According to DFT (PBEsol), tetragonal ordered ZnSe0.25Te0.75 [I-42m, No. 121] has a heat of formation of -0.46 eV atom⁻¹.

At the LAK level, monoclinic ordered Sn0.1Si0.4Ge0.5 [Cm, No. 8] (remark: doubtful: it includes the strain energy of another functional's geometry) shows a heat of formation of 0.08 eV atom⁻¹.

According to revPBE, Mg2CdZnSe4 [Pm] (remark: doubtful: it includes the strain energy of another functional's geometry) has a heat of formation of -0.93 eV atom⁻¹.

At the WC level, tetragonal AuSn3 [I4/mmm, No. 139] (remark: doubtful: it includes the strain energy of another functional's geometry) shows a heat of formation of 0.00 eV atom⁻¹.

At the PBE+D3(BJ) level, TaWS3Se [P3m1] shows a heat of formation of -0.93 eV atom⁻¹.

According to optB88-vdW, hexagonal Ta3MoTe8 [P-6m2, No. 187] has a heat of formation of -0.32 eV atom⁻¹.

At the PBE+U level, orthorhombic V3CrO4F4 [Ama2, No. 40] shows a heat of formation of -2.80 eV atom⁻¹.

According to DFT (PBEsol), TiSi3C4 [R3m] has a heat of formation of -0.17 eV atom⁻¹.

According to DFT (r2SCAN), Ca2N [R-3m] (remark: doubtful: it includes the strain energy of another functional's geometry) has a heat of formation of -0.90 eV atom⁻¹.

At the RPBE level, monoclinic FeCo2NiB2 [Cm, No. 8] (remark: doubtful: it includes the strain energy of another functional's geometry) shows a heat of formation of -0.19 eV atom⁻¹.

According to DFT (PBE), Pt4GeSi3 [Pmc21] has a heat of formation of -0.61 eV atom⁻¹.

According to DFT (PBEsol), rhombohedral ZnScAlO4 [R3m, No. 160] has a heat of formation of -2.56 eV atom⁻¹.

According to DFT (PBEsol), LiNbO3-type ZnGeO3 [R3c] has a heat of formation of -1.62 eV atom⁻¹.

According to DFT (PBEsol), monoclinic HgBe7Te8 [Pm, No. 6] has a heat of formation of -0.28 eV atom⁻¹.

According to rev-vdW-DF2, MgGeO2 [C2/m] has a heat of formation of -1.90 eV atom⁻¹.

At the DFT (PBE) level, rhombohedral CuCoSeTe [R3m, No. 160] (remark: doubtful: it includes the strain energy of another functional's geometry) shows a heat of formation of 0.17 eV atom⁻¹.